{"compound": "excess carbon atom in a-Ta₂N", "system": "mean over cells, at the highest saddle of the easiest endless path", "method": "r²SCAN", "remark": "a learned potential made the glass", "distance from C to the nearest host atom [Å]": 2.00, "coordination number of C": 4.7}
{"compound": "excess carbon atom in a-Ru₅₀Ta₅₀", "system": "mean over cells, at the highest saddle of the easiest endless path", "method": "r²SCAN", "remark": "a learned potential made the glass", "distance from C to the nearest host atom [Å]": 2.00, "coordination number of C": 4.7}